First-principles data

RPBE//rev-vdW-DF2 gives RuCl2(CO)3 on Zn-precovered Ru(0001) (15.7 Zn/nm²) (cell cross-section 1.59 nm^2) (remark: the same calculation in rev-vdW-DF2 missed its lab check on clean surfaces; it may split as it lands) an E_ads (negative if bound) of -0.77 eV. r2SCAN+rVV10 gives NH2 on unterminated Ge(111)-(2×2) adatom/rest-atom surface (coverage 0.60 × 10¹⁴ cm⁻², molecular state) (remark: this method missed its lab check; the gap nearly closes, so it's sensitive to the cell and method; at best metastable, as a reacted form is lower in r2SCAN+rVV10) an adsorption energy E_ads (negative = exothermic) of -2.67 eV. rev-vdW-DF2 predicts that O2 on the hfac-covered Rh(111) surface (1.3 hfac nm⁻²) (1.57 nm² cell, hfac: hexafluoroacetylacetonate) (remark: this method missed its lab check on clean surfaces) has an E_ads (negative if bound) of -1.71 eV. optB88-vdW//rev-vdW-DF2 predicts that Al(CH3)3/Al-terminated Al3Ti(110) with an Ti precoverage of 17.9 nm⁻² (cell cross-section 1.4 nm^2) (remark: the same calculation in rev-vdW-DF2 missed its lab check on clean surfaces; the surface itself rearranges; the program warned about an electronic state; an adsorbed state may be short-lived; it may split as it lands) has an E_ads (negative if bound) of -3.16 eV. HSE06-D3//r2SCAN+rVV10 gives acetylacetone (enol) adsorbed on GaN(10-10), with one F on each top Ga and one H on each top N (coverage 1.01 × 10¹⁴ cm⁻², molecular state) (remark: not checked against measurements) an adsorption energy E_ads (negative = exothermic) of -0.87 eV. RPBE-D3//r2SCAN+rVV10 gives SiMe3(NHSiMe3) adsorbed on a free monolayer of WSe2 (coverage 0.66 × 10¹⁴ cm⁻², molecular state) (remark: not checked against measurements) an adsorption energy E_ads (negative = exothermic) of -0.70 eV. r2SCAN+rVV10//rev-vdW-DF2 predicts that adsorbed cyclo[CH2CH2CH2CHCH] on Al-terminated ZrAl3(110) in the D0₂₃ structure (remark: the same calculation in rev-vdW-DF2 missed its lab check) has an E_ads (negative if bound) of -0.99 eV and a formation energy (reference species: CH4(g), H2(g)) of 4.44 eV. optB88-vdW//rev-vdW-DF2 predicts that Si3H8 adsorbed on Ru/Si-terminated CsCl-type RuSi(110) precovered with 6.2 CO per nm² (cell cross-section 0.97 nm^2) (remark: the same calculation in rev-vdW-DF2 missed its lab check on clean surfaces; it may split as it lands) has an E_ads (negative if bound) of -1.09 eV.